Calculated properties

the study of a defect (r2SCAN, against HSE06's band edges) predicts that F in an interstitial position in Al₄SnO₇ (#31) has a mid-gap defect formation energy in the most favourable chemical-potential limit of 1.07 eV and an energy to form the interstitial from its elemental reservoir at a mid-gap Fermi level of -2.73 eV.
the study of a defect (r2SCAN+rVV10, against HSE06's band edges) predicts that Li in an interstitial position in Mg₂HgTe₃ (#9) has a mid-gap defect formation energy in the most favourable chemical-potential limit of 0.40 eV and an energy to form the interstitial from its elemental reservoir at a mid-gap Fermi level of -1.21 eV.